Computed values

2H-MoS2 (P63/mmc) with Fe on 4.17% of the Mo sites (7.7×10²⁰ cm⁻³), bulk layered crystal, periodic array of neutral dopants, at the undoped r2SCAN+rVV10 lattice, site symmetry mm2, no spin-orbit coupling / r²SCAN on r²SCAN+rVV10 geometries (remark: not checked against measurements; another form is close in energy, and other methods may prefer it) / calculated centroid of the majority-spin Fe d-derived in-gap level, measured from the valence band maximum: 0.70 eV / calculated bottom of the majority-spin Fe d level in the gap, above the valence band edge: 0.54 eV / calculated top of the majority-spin Fe d impurity band in the band gap, measured from the valence band maximum: 0.84 eV / percent occupancy of the majority-spin Fe d level in the forbidden gap: 0.0 % / share on Fe of the majority-spin Fe d level in the gap: 45 %